Simulation summary

rev-vdW-DF2 gives the reaction Ru(dmbd)(CO)* → Ru(CO)* + dmbd* on Ru(10-15) (dmbd: 2,3-dimethylbutadiene) (remark: the saddle has no imaginary mode on a rigid slab; the barrier may be too low, as DFT didn't follow the whole path) a Ru-C distance in the transition state (breaking bond) of 3.75 Å, a net Bader charge on the adsorbate in the transition state of -0.65 e and a zero-point correction to the forward barrier of -0.01 eV.